{"compound": "orthorhombic ZrFe₅B₂", "space_group": "Immm", "method": "PET-OMat-S (machine-learned potential)", "lowest optical phonon at the zone centre (negative if imaginary) [cm⁻¹]": 118.1}
{"compound": "monoclinic ordered Rh₅Sn₀.₅Ge₂.₅", "space_group": "Pm", "method": "PET-OMAD-S (machine-learned potential)", "lowest optical phonon at the zone centre (negative if imaginary) [cm⁻¹]": 63.56}
{"compound": "W2RuCo5", "space_group": "Amm2", "method": "PET-OMat-S (machine-learned potential)", "lowest optical phonon at the zone centre (negative if imaginary) [cm⁻¹]": 102.4}
{"compound": "orthorhombic AlMnSb₂O₈", "space_group": "Cmmm", "method": "PET-OMat-S (machine-learned potential)", "lowest optical phonon at the zone centre (negative if imaginary) [cm⁻¹]": 103.0}